gaseous Br2, name: bromine by ωB97X-D3(BJ) => Hirshfeld charge on each Br atom 0.00 e